DFT results

compound  symmetry  theory  remark  result
BeCu<sub>2</sub>GeS<sub>3</sub>Se  #8  PET-OMAD-S (machine-learned potential)  -  bulk modulus B<sub>0</sub> 82 GPa
BaCaAg2Te2F2  P4mm  PBEsol  without LO-TO splitting  highest Γ-point phonon frequency 252 cm-1